Calculated properties

formula	case	method	nearest-neighbour H_ads–Mo_surf distance [angstrom]
incoming H atom adsorbed on Mo(110) with 1.7 C6H6 per nm² already on the surface	1.75 nm² surface supercell	rev-vdW-DF2	1.93